Simulation summary

formula & symmetry & system & theory & remark & result & measured \\
\hline
GeSi3C6 & Cm & at 5 GPa & PET-OMAD-S (machine-learned potential) & without LO-TO splitting & maximum zone-center phonon frequency (no LO-TO splitting) 1058 cm^-1 & - \\
As1 Be1 Ge1 P1 & I212121 & lattice parameters set to BeSnPAs values & hybrid DFT (HSE06) & - & theoretical minimum direct band gap 1.965 eV & - \\
Mg1 S2 Se4 Zn5 & Cm & - & DFT (r2SCAN) & - & m_e* 0.16 m_0 & - \\
L-Mg2NF & - & at 10 gigapascals & DFT (LDA) & - & theoretical bandgap 2.56 eV & - \\
RbSrSb & P4/nmm & - & DFT (r2SCAN) & - & lowest optical phonon frequency at Γ (imaginary shown as negative) 30.34 cm^-1 & - \\
half-Heusler TiIrAs & F-43m & at 8 GPa & PET-OMAD-S (machine-learned potential) & - & V/N 16.3 Å3/atom & - \\
Cs2MgI4 & I4/mmm & - & r2SCAN+D3(BJ)-ATM & - & m_e* 0.48 m_0 & - \\
Al3 N4 Sc1 & Amm2 & -2.4% uniaxial strain parallel to [010] & DFT (r2SCAN) & - & V/N 11.3 Å3/atom & - \\
Al2 Pt1 & I4/mcm & - & r2SCAN+rVV10 & - & electronic density of states near the Fermi level (within about 0.4 eV) 0.362 states/eV per atom & - \\
LiPd2Ni9 & P-3m1 & - & LDA (VWN) & - & electronic density of states near the Fermi level (within about 0.4 eV) 1.437 states/eV per atom; spin polarisation near the Fermi level -52.15 %; maximum spin magnetic moment on a single atom 0.613 Bohr magnetons & - \\
Cd1 S2 Sn1 & P4/mmm & - & rVV10 & - & ρ 5.278 g/cm³; avg. NN distance r_NN 2.852 Å; cell parameter a 4.035 Å; c-axis lattice parameter 5.704 Å; ⟨d⟩ from the Cd site to its 3 NNs 2.853 Å & - \\
Li4 P1 Rb2 Sb1 & Pmm2 & - & QSGW & - & theoretical bandgap 1.99 eV & - \\
Ag2 Zn3 & R-3m & - & r2SCAN+SOC & - & electronic density of states near the Fermi level (within about 0.2 eV) 0.205 states/eV per atom & - \\
Ag1 Be1 Cu1 Ge1 S4 & I-4 & - & hybrid DFT (HSE06) & doubtful & m_e* 0.28 m_0 & - \\
LiCu2BiS4 & I-42m & +1.5% biaxial strain in the (001) plane, other dimensions held & PET-MAD-S 1.6 (machine-learned potential) & without LO-TO splitting & maximum zone-center phonon frequency (no LO-TO splitting) 353 cm^-1 & - \\
Hg2 Mg1 Pb1 S4 & I-42m & - & DFT (PBEsol) & without LO-TO splitting & maximum zone-center phonon frequency (no LO-TO splitting) 324 cm^-1 & - \\
Al1 As1 Ga2 P2 & I-4m2 & - & GFN1-xTB (tight binding) & - & modulus of rigidity (Hill average) 34.59 GPa; Hill-averaged Young's modulus 88.21 GPa; C11 118.5 GPa; C12 30.14 GPa; C13 48.98 GPa; C33 95.44 GPa & - \\
Ag1 Br1 Cs2 & R3m & lattice parameters set to Cs2AgCl values & hybrid DFT (HSE06) & - & theoretical bandgap 1.82 eV & - \\
Ge2 Si1 & P3m1 & biaxially strained by -1.5% in the (0001) plane & HSEsol & - & theoretical minimum direct band gap 1.640 eV & - \\
Ta2NbSi6 & C222 & - & DFT (LDA) & - & theoretical bandgap 0.00 eV & - \\
3C-AlN & - & +3.38% [110]/[001] shear strain & DFT (r2SCAN) & - & strain energy 7.308 meV/atom; shear stress τ 6.710 GPa & - \\
Ge1 O2 & I41/amd & - & PET-OMAD-S (machine-learned potential) & - & modulus of rigidity (Hill average) 88.50 GPa; Hill-averaged Young's modulus 227.4 GPa; C11 344.2 GPa; C12 79.15 GPa; C13 124.8 GPa; C33 246.1 GPa & Ge1 O2 (amorphous): shear modulus = 18.7 GPa (glass, listed for glass transition range); Ge1 O2 (amorphous, glass): Young's modulus = 43.3 GPa \\
Al2 C1 O1 & P-4m2 & - & PET-OMat-S (machine-learned potential) & without LO-TO splitting & maximum zone-center phonon frequency (no LO-TO splitting) 786 cm^-1 & - \\
YAg2Ga2 & I4/mmm & - & DFT (r2SCAN) & - & V/N 19.5 Å3/atom & - \\
Ag1 F6 Sb1 & R-3 & at 6 gigapascals & PBEsol+D3(BJ) & - & lowest optical phonon frequency at Γ (imaginary shown as negative) 53.71 cm^-1 & - \\
Bi1 Mg2 Sb1 Sr1 & Cmcm & - & SCAN+rVV10 & - & formation energy -0.66 eV/atom & - \\
In4AlSb3As2 & Imm2 & on the lattice of Ga4AlSb3As2 & SevenNet-0 (machine-learned potential) & without LO-TO splitting & maximum zone-center phonon frequency (no LO-TO splitting) 342 cm^-1 & - \\
Al1 C2 Se1 Ti4 & P-6m2 & - & hybrid DFT (HSE06) & - & V/N 13.5 Å3/atom & - \\
LaCu2BiO2Te2 & P4mm & - & MS-B86bl & - & formation energy -1.16 eV/atom & - \\
Ag1 Al1 S2 & P42/m & - & DFT (r2SCAN) & - & formation energy -0.83 eV/atom & - \\
MgInNO & Pmc21 & - & DFT (PBEsol) & - & θ_D^el 407.8 K & - \\
wurtzite-derived Mg2SbN3 & - & - & DFT (r2SCAN) & - & θ_D^el 538.6 K & - \\